First-principles data

| Formula | Case | Functional | Remark | Result |
|---|---|---|---|---|
| α-Ga2O3 (R-3c) with Ti at 6.25% of the Ga positions and a dopant density of 2.6 × 10²¹ /cm³ | periodic array of neutral dopants, undoped r2SCAN lattice, site symmetry 1, no SOC | HSE06 on r²SCAN geometries | not checked against measurements; another form is close in energy, and other methods may prefer it | first moment of the lowest minority-spin Ti d conduction-band level above the VBM 6.87 eV; lowest minority-spin conduction-band Ti d level, bottom relative to E_VBM 6.63 eV; top of the lowest Ti d level for minority spin inside the conduction band, VBM-referenced 7.04 eV; occupation of the lowest Ti d level in the conduction band in the minority-spin channel 0.0 %; Ti character of the lowest minority spin Ti d-derived conduction-band level 80 % |
| gaseous Ni(CO)2(PMe3) | name: dicarbonyl(trimethylphosphine)nickel | binary-encounter-Bethe (BEB) theory on G0W0 levels//ωB97X-D3(BJ) | not checked against measurements | total ionization cross section at an incident electron energy of 8 eV 0.201 Å²; total ionization cross section at an incident electron energy of 10 eV 0.914 Å²; total ionization cross section at an incident electron energy of 12 eV 1.69 Å²; total ionization cross section at an incident electron energy of 15 eV 3.31 Å²; total ionization cross section at an incident electron energy of 20 eV 8.05 Å²; total ionization cross section at an incident electron energy of 30 eV 15.3 Å² |
| Cl-Si(100) surface (2×1, 1 Cl on each dimer atom) | etch step (*Ge)(*Si)SiCl2 + Cl(g) → (*Ge)SiCl3 + *Si• (Cl• breaking the Si-Si back bond; once the site has reacted with 1 Cl2; Ge in place of one of the site's Si neighbours), simulation box with 1.18 nm² in-plane area | r²SCAN+rVV10 | includes the strain of a crowded layer; its k-points omit Γ, so the gap may be too wide | slab HOMO energy vs. vacuum before the reaction step -6.11 eV; lowest unoccupied orbital energy of the initial slab on the absolute vacuum scale -4.62 eV |
| hydroxylated MgO(111), with 13.1 bridging OH per nm² | reaction O-H* + Si2Cl6 → O-Si(SiCl3)Cl2* + HCl (first ligand exchange; SiCl3 = trichlorosilyl), simulation box cross-sectional area: 0.91 nm2 | r²SCAN+rVV10 | - | slab HOMO energy vs. vacuum before reaction -3.81 eV; position of the initial slab's lowest empty electronic state relative to E_vac -0.59 eV; highest occupied level of the slab relative to the vacuum level after the reaction and removal of any gaseous product -5.40 eV; vacuum-referenced LUMO level of the slab after the step and desorption of any gaseous product -2.11 eV |